Computed values

* MoCr2 (Fd-3m, No. 227): PBE crystal density 8.395 g/cm^3, mean NN distance 2.548 Å, cell parameter a 6.814 Å, Mo-site bond length averaged over the 16 nearest neighbours 2.856 Å
* Fe3Sn (Fm-3m, No. 225): PBE crystal density 8.718 g/cm^3, mean NN distance 2.606 Å, cell parameter a 6.019 Å, Sn-site bond length averaged over the 8 nearest neighbours 2.606 Å